Calculated properties

PBEsol ΔSCF on r²SCAN+rVV10 geometries gives a C atom (in C7H12HfNO2; bonded to 3 H and N; one of 2 alike) of the adsorbed product of the step O-Hf(C5H5)(NMe2)2* + H2O2 → O-Hf(C5H5)(NMe2)(OOH)* + HNMe2 (earlier: HfCp(NMe2)3 binds at O-H and loses NMe2 as HNMe2) on α-cristobalite SiO2(101) with 4.9 single silanols per nm² (coverage 0.61 per nm²) (remark: not checked against measurements; the product may have lower forms) a C 1s core-level shift (CLS) from the C site with 3 H and one N as bonded neighbors in gas-phase Hf(C5H5)(NMe2)3 of -0.01 eV. PBEsol ΔSCF on r²SCAN+rVV10 geometries predicts that a C atom (bonded to 2 H and 2 C) of intact adsorbed EtCOOH on pristine RuAl(110) (θ = 1.00 nm⁻²) (remark: not checked against measurements) has a core-level C 1s binding-energy shift (relative to C bonded to 2 H and 2 C in gaseous EtCOOH, after adding the adsorbate-free surface's work function) of -1.53 eV. PBEsol ΔSCF on r²SCAN+rVV10 geometries predicts that a C atom (bonded to 2 H, C and In; one of 3 alike) of intact adsorbed InEt3 on hydroxylated α-Al$_{2}$O$_{3}$(0001) surface with 15.3 bridging OH groups per nm² (θ = 0.73 nm⁻²) (remark: not checked against measurements) has a core-level C 1s binding-energy shift (relative to C bonded to 2 H, C and In in gaseous InEt3) of -1.37 eV. RPBE ΔSCF on r²SCAN+rVV10 geometries predicts that a C atom (in CHF; bonded to H and F, and to 2 Ru of the surface) of reacted CF (turned into CHF (with H from the slab, on Ru)) on Ru(0001), with a full layer of H in fcc hollows (coverage 0.99 per nm²) (remark: not checked against measurements; other products may be lower) has an E$_{B}$(C 1s) + Φ(adsorbate-free surface) − E$_{B}$(C 1s of C bonded to 4 H in gas-phase CH$_{4}$) of -1.24 eV. r²SCAN ΔSCF gives a substitutional selenium dopant (SeC) in cubic diamond (C) (charge +2, atom: C with 3 C at 1.52 Å and 1 Se at 1.78 Å, 1.8 Å from the defect) (remark: such values missed their lab check) a ΔE$_{B}$(C 1s) relative to the perfect crystal of 2.61 eV, an initial-state contribution to the C 1s core-level shift relative to the perfect crystal of 2.79 eV and a final-state contribution to the C 1s core-level shift relative to the perfect crystal of -0.18 eV. HSE06 ΔSCF on r²SCAN+rVV10 geometries gives a C atom (bonded to 3 H and C) of intact adsorbed Si(nPr)(OMe)3 on hydroxylated monoclinic HfO$_{2}$($\bar{1}$11) surface (2.3 terminal OH/nm², 2.3 bridging OH/nm²) (θ = 0.76 nm⁻²) (remark: not checked against measurements) a core-level C 1s binding-energy shift (relative to C bonded to 3 H and C in gaseous Si(nPr)(OMe)3) of -0.61 eV. HSE06 ΔSCF on r²SCAN+rVV10 geometries predicts that a C atom (bonded to H, N and C; one of 2 alike) of intact adsorbed pyridine on clean amorphous InGaZnO$_{4}$ surface (θ = 0.86 nm⁻²) (remark: not checked against measurements; one small patch, and a learned potential made the glass) has a core-level C 1s binding-energy shift (relative to C bonded to H, N and C in gaseous pyridine) of 0.62 eV. PBEsol ΔSCF on r²SCAN+rVV10 geometries gives a C atom (in C3H9Si; bonded to 3 H and Si; one of 3 alike) of the adsorbed product of the step SiMe3(NMe2) → SiMe3* + NMe2* on Mo(110), with half a layer of O in threefold hollows (2×1) (coverage 0.89 per nm²) (remark: not checked against measurements; the product may have lower forms; the hole is probably overscreened in this small cell) a C 1s core-level shift vs. C bound to 3 H and Si in gas-phase DMATMS after adding the work function of the adsorbate-free surface of -0.25 eV.